First-principles data

Pt2SnBi(11-20) slab in P-6m2, No. 187, 8.5 Å film
functional: HSE
remark: doubtful: it includes the strain energy of another functional's geometry
surface energy γ: 0.88 J m⁻²

Na3ErCl6 in P2_1/c, No. 14
functional: MS0
net magnetization: 0.30 μ_B/atom